Calculated properties

formula & symmetry & system & method & remark & result \\
\hline
Ag2CuGeS4 & I-4 & on the lattice of Ag2CuSiS4 & DFT-PBEsol & - & mean density of states in a window of roughly ±0.2 eV centred on EF 0.643 states/eV per atom \\
Be2Hg2ZnS5 & I-4m2 & -3.6% uniaxial strain along [110], other dimensions held & DFT-HSE06 & - & computed E_gap 2.08 eV \\
MgCdZn2S4 & P-42m, No. 111 & - & DFT-HSE06 & - & volume 21.9 A^3/atom \\
KTl2TaO4 & Cm & - & SevenNet-l3i5 (machine-learned potential) & - & ΔHf -1.87 eV/atom \\
Ti4N3 & Cmmm, No. 65 & -2.25% strain along [010], no Poisson relaxation & DFT-r2SCAN & without LO-TO splitting & highest optical phonon frequency at Γ 652 cm^-1 \\
LuAl2Si2 & P-3m1, No. 164 & +1.6% biaxial strain parallel to (0001), zero out-of-plane strain & PET-OMat-S (machine-learned potential) & without LO-TO splitting & highest optical phonon frequency at Γ 348 cm^-1 \\
NaScO2 & R-3m, No. 166 & under 12 GPa pressure & SevenNet-0 (machine-learned potential) & doubtful: it relaxed to a cell whose proportions differ from the given one's by over 8% & lowest optical phonon frequency at Γ (imaginary shown as negative) -281.2 cm^-1 \\
In2Ga2AlAs5 & R3m, No. 160 & - & DFT-HSE06 & - & computed minimum direct band gap 0.741 eV \\